Calculated properties

Compound; System; Functional; Remark; Wave number (harmonic) [cm-1]
α-cristobalite SiO2(101) surface with 4.9 single silanol groups per nm²; "band of the Si-O stretch of O bonded to Mo and Si (mixed with the Mo-O stretch of O bonded to Mo and Si; one mode per cell) at the reacting site after the step O-Mo(NMe2)3* → O-MoH(NMe2)2* + MeN=CH2 (earlier: Mo(NMe2)4 binds at O-H and loses NMe2 as HNMe2), slab model with a cell area of 1.6 nm²"; rev-vdW-DF2; "such values missed their lab check in r2SCAN+rVV10; the product may have lower forms"; 1000